First-principles data

PBE+D3(BJ) predicts that sodium zinc germanide (NaZn2Ge2) [#139] (-2% uniaxial strain along [001]) has a cell volume per atom of 18.8 Å3/atom.
GGA-PBEsol gives a two-dimensional crystal of WMoS2Te2 (+2% biaxial strain in its plane) a strain energy per atom of 9.651 meV/atom and an average in-plane stress (tensile positive) of 2.438 N/m.